Simulation summary

- gas-phase dissociation AlMe(OH) → Al(OH) + CH3: B2GP-PLYP-D3(BJ)//ωB97X-D3(BJ) (remark: not checked against measurements) bond dissociation energy at 0 K 1.39 eV
- gas-phase dissociation MoMe → Mo + CH3: PBE0-D3(BJ)//ωB97X-D3(BJ) (remark: not checked against measurements) bond dissociation energy at 0 K 2.04 eV
- gas-phase dissociation Zr(NMe2)(OH)3 → Zr(OH)3 + NMe2: PBE0-D3(BJ)//ωB97X-D3(BJ) (remark: not checked against measurements) bond dissociation energy at 0 K 3.55 eV
- the gas-phase dissociation PbMe2 → PbMe + CH3: B2GP-PLYP-D3(BJ)//ωB97X-D3(BJ) (remark: not checked against measurements) bond dissociation energy at 0 K 1.84 eV
- gas-phase dissociation PtMe3(OH) → PtMe3 + OH: CCSD(T)//ωB97X-D3(BJ) (remark: not checked against measurements) bond dissociation energy at 0 K 3.20 eV
- gas-phase dissociation Zn(acac) → Zn + acac, acac: acetylacetonato: B2GP-PLYP-D3(BJ)//ωB97X-D3(BJ) (remark: not checked against measurements) bond dissociation energy at 0 K 1.82 eV
- SiFBrI → SiFI + Br (gas phase): B2GP-PLYP-D3(BJ)//ωB97X-D3(BJ) (remark: not checked against measurements) bond dissociation energy at 0 K 2.18 eV
- cleavage of the WCl–NH2 bond in gas-phase WCl(NH2): ωB97M-V//ωB97X-D3(BJ) (remark: not checked against measurements; a ground state's spin is unsure) bond dissociation energy at 0 K 4.19 eV
- cleavage of the GeCl3–NCO bond in gas-phase GeCl3(NCO): B2GP-PLYP-D3(BJ)//ωB97X-D3(BJ) (remark: not checked against measurements) bond dissociation energy at 0 K 4.04 eV
- NiOCl → NiCl + O (gas phase): CCSD(T)//ωB97X-D3(BJ) (remark: not checked against measurements; some of this molecule's thresholds have a large triples correction) bond dissociation energy at 0 K 3.83 eV
- gas-phase dissociation GaMe(NMe3) → GaMe + NMe3: CCSD(T)//ωB97X-D3(BJ) (remark: not checked against measurements) bond dissociation energy at 0 K 0.50 eV
- SnBr3I → SnBr2I + Br (gas phase): B2GP-PLYP-D3(BJ)//ωB97X-D3(BJ) (remark: not checked against measurements) bond dissociation energy at 0 K 2.89 eV
- Ni(O)H → NiO + H (gas phase): ωB97M-V//ωB97X-D3(BJ) (remark: not checked against measurements; unsure, as CCSD(T) disagrees; a ground state's spin is unsure) bond dissociation energy at 0 K 2.17 eV
- the gas-phase dissociation BMe2(NEtMe) → BMe2 + NEtMe: r2SCAN-D4//ωB97X-D3(BJ) (remark: not checked against measurements) bond dissociation energy at 0 K 4.85 eV
- the gas-phase dissociation PhNO2 → Ph + NO2, parent molecule: nitrobenzene: r2SCAN-D4//ωB97X-D3(BJ) (remark: not checked against measurements) bond dissociation energy at 0 K 2.85 eV
- the gas-phase dissociation CF3SO3H → CF3SO3 + H, parent molecule: trifluoromethanesulfonic acid: CCSD(T)//ωB97X-D3(BJ) (remark: not checked against measurements) bond dissociation energy at 0 K 4.71 eV